Calculated properties

With DFT-r2SCAN, we obtain for Al4Ga3ZnBa2 (space group No. 115) a DOS at the Fermi level of 0.24 per eV per atom.
With DFT-r2SCAN, we obtain for AgMn2Ti3 (space group No. 123) a DOS at the Fermi level of 0.55 per eV per atom.
Calculations on RbCH4 (space group No. 62) with r2SCAN+rVV10 yield a DOS at the Fermi level of 0.15 per eV per atom.
Calculations on HfMoFe4 (space group F-43m) with DFT-r2SCAN yield a DOS at the Fermi level of 0.82 per eV per atom.
With DFT-r2SCAN, we obtain for Ca2YZn2 (space group P4/mbm) a DOS at the Fermi level of 0.77 per eV per atom.
Calculations on Sn3ZnPd4La2 (space group No. 115) with DFT-r2SCAN yield a DOS at the Fermi level of 0.57 per eV per atom.
Calculations on Ir2RhNi8 (space group No. 12) with DFT-r2SCAN yield a DOS at the Fermi level of 1.04 per eV per atom.
Calculations on Hf2TiInB (space group P4/mmm) with DFT-r2SCAN yield a DOS at the Fermi level of 0.15 per eV per atom.
Calculations on Zn7Au3Rh (space group No. 63) with DFT-r2SCAN yield a DOS at the Fermi level of 0.28 per eV per atom.
With DFT-r2SCAN, we obtain for Ca5AuSn4 (space group P4/mmm) a DOS at the Fermi level of 0.37 per eV per atom.
Calculations on Pd2TbGe (space group No. 62) with DFT-r2SCAN yield a DOS at the Fermi level of 0.33 per eV per atom.
Calculations on SnCeNa2Cl8 (space group No. 10) with r2SCAN+rVV10 yield a DOS at the Fermi level of 0.59 per eV per atom.
With DFT-r2SCAN, we obtain for Rh3MnLa2Ge4 (space group No. 115) a DOS at the Fermi level of 0.49 per eV per atom.
Calculations on CuRhLaP2 (space group No. 119) with DFT-r2SCAN yield a DOS at the Fermi level of 0.30 per eV per atom.
Calculations on La5Ru3Al2 (space group I213) with DFT-r2SCAN yield a DOS at the Fermi level of 0.64 per eV per atom.
With DFT-r2SCAN, we obtain for ZnLa3Si2 (space group No. 62) a DOS at the Fermi level of 0.47 per eV per atom.
With DFT-r2SCAN, we obtain for Ga3Y10Si3 (space group No. 189) a DOS at the Fermi level of 0.45 per eV per atom.
Calculations on NiCo5 (space group No. 12) with DFT-r2SCAN yield a DOS at the Fermi level of 0.86 per eV per atom.
With DFT-r2SCAN, we obtain for Mo5Nb (space group No. 65) a DOS at the Fermi level of 0.49 per eV per atom.
With DFT-r2SCAN, we obtain for La3ScMg4 (space group P4/mmm) a DOS at the Fermi level of 0.84 per eV per atom.
Calculations on In3Cu2Mg4 (space group No. 12) with DFT-r2SCAN yield a DOS at the Fermi level of 0.30 per eV per atom.
Calculations on LaNi3 (space group R-3m) with DFT-r2SCAN yield a DOS at the Fermi level of 0.97 per eV per atom.
With DFT-r2SCAN, we obtain for Ca2ZrNbN4 (space group P2/m) a DOS at the Fermi level of 0.22 per eV per atom.
With DFT-r2SCAN, we obtain for Zr4C2AsS (space group No. 187) a DOS at the Fermi level of 0.37 per eV per atom.